Formula & Symmetry & Case & Theory & Remark & Result & experiment \\
\hline
RbCaH2F & P4/mmm & - & LDA & - & effective mass of electrons 0.47 m_0 & - \\
SbS2 & C2 & on the lattice of AsS2 & rVV10 & - & mean NN distance 2.374 Å; mean distance between the antimony site and the 3 closest atoms 2.652 Å & - \\
intermetallic Nb3Mo3Pt2 & R32 & - & GGA-PBEsol & - & average DOS within approximately ±0.2 eV of the Fermi level 1.135 states/eV per atom; modulus of rigidity (Hill average) 99.30 GPa; Hill-averaged Young's modulus 263.3 GPa; elastic stiffness constant C11 382.2 GPa; elastic stiffness constant C12 181.3 GPa; elastic stiffness constant C13 199.2 GPa & - \\
K2ThGeSeS3 & Pm & - & r²SCAN & - & calculated minimum direct band gap 2.288 eV & - \\
YLuPdZnO6 & R3 & - & WC & - & cell volume per atom 11.6 Å³/atom & - \\
AgBSe2 & C2/m & - & r2SCAN+D3(BJ) & - & cell volume per atom 19.9 Å³/atom & - \\
tin phosphide (Sn3P4) & P-43m & - & GGA-PBEsol & doubtful & average lattice thermal conductivity at 300 K 10.17 W m-1 K-1; Tr(κL)/3 at 300 K with zero isotopic mass variance 11.09 W m-1 K-1 & - \\
PdNi2Ga & P4/mmm & +0.8% biaxial strain in the (110) plane & PBEsol+DMFT & - & largest long-lived d-shell local moment in the paramagnetic state 0.273 Bohr magnetons; largest instantaneous d-electron local moment 1.022 Bohr magnetons; mass enhancement m*/m 2.013 & - \\
ZrIr5P & P4/mmm & - & r2SCAN+SOC & - & average DOS within approximately ±0.2 eV of the Fermi level 0.473 states/eV per atom & - \\
scandium nickel arsenide (ScNiAs) & F-43m & - & r²SCAN & - & formation energy per atom -1.10 eV per atom & - \\
Al2AsSb & P3m1 & +1% biaxial strain in the (0001) plane & LDA+SOC & doubtful: the gap is so narrow that the bands may be crossed or inverted & calculated minimum direct band gap 0.025 eV & - \\
VMg3Se4 & P-43m & - & r²SCAN & - & formation energy per atom -1.07 eV per atom & - \\
indium gallium phosphide (InGa3P4) & P3m1 & -1.2% biaxial strain in the (10-10) plane & GGA-PBEsol & - & strain energy Es 3.290 meV/atom; average in-plane stress (tensile positive) -2.084 GPa & - \\
intermetallic Fe2Co3Mn & P4mm & - & GGA-PBEsol & doubtful & formation energy per atom 0.03 eV per atom & - \\
intermetallic AuAg & P-6m2 & - & rev-vdW-DF2 & without LO-TO splitting & top zone-centre optical mode 141 cm^-1 & - \\
HgCN2 & P21/c & -3% biaxial strain in the (010) plane & CAM-B3LYP & - & calculated energy band gap 6.02 eV & - \\
lanthanum yttrium tantalum oxide (La3Y2Ta2O12) & Cm & - & HISS+SOC & doubtful: a missing or small moment may come from starting with too little spin, or none & average DOS within approximately ±0.4 eV of the Fermi level 0.087 states/eV per atom & - \\
HgPSeS2 & C2/m & - & DD-PBE0 & - & calculated energy band gap 1.36 eV & - \\
HfNi3Zn4 & I4/mmm & on the lattice of HfTi3Zn4 & PBEsol+SOC & - & magnetic moment 0.02 Bohr magnetons per atom & - \\
MgCd5S2Te4 & P3m1 & at 3 GPa & r2SCAN+D3(BJ)-ATM & - & cell volume per atom 29.3 Å³/atom & - \\
indium aluminum nitride (In5AlN6) & P3m1 & - & GGA-PBEsol & - & formation energy per atom -0.18 eV per atom & - \\
vanadium zinc carbide (V6Zn2C) & I4/mmm & - & PET-OMat-S (machine-learned potential) & - & lowest zone-centre optic mode frequency (negative when imaginary) 74.32 cm^-1 & - \\
rubidium calcium tantalum oxide (RbCa2TaO5) & Immm & - & LDA & - & relative permittivity εr (electronic contribution, averaged over directions) 4.109; polarization-averaged long-wavelength refractive index 2.027 & - \\
intermetallic Y2CdCu & P4/mmm & - & r²SCAN & - & calculated energy band gap 0.00 eV & - \\
lutetium scandium indium nitride (Lu2Sc3In2N7) & R3m & - & HSE & - & calculated minimum direct band gap 2.334 eV & - \\
KRbMg3GeP4 & P2 & +2.4% uniaxial strain along [001], other dimensions held & GGA-PBEsol & - & lowest zone-centre optic mode frequency (negative when imaginary) 46.39 cm^-1 & - \\
rubidium sodium gold antimonide (RbNaAuSb) & Ama2 & - & r2SCAN+D4 & doubtful & static dielectric constant κ 15.0 & - \\
hollandite TiO2 & I4/m & - & EV93 & - & calculated minimum direct band gap 2.831 eV & TiO2 (anatase, I41/amd): smallest direct gap 3.5 eV \\
potassium scandium ruthenium oxide (K2ScRuO6) & Fm-3m & - & PBEsol+DMFT & - & largest long-lived d-shell local moment in the paramagnetic state 0.364 Bohr magnetons; largest instantaneous d-electron local moment 1.734 Bohr magnetons; mass enhancement m*/m 1.196 & - \\
HgCd4SSe4 & Imm2 & - & GGA-PBEsol & - & B0 54 GPa & - \\
lanthanum tungsten nitride (LaWN3) & Cmcm & - & HLE16 & doubtful & relative permittivity εr (electronic contribution, averaged over directions) 9.277; polarization-averaged long-wavelength refractive index 3.046 & - \\
AlAsTe2 & R3m & - & GGA-PBEsol & - & B0 41 GPa & - \\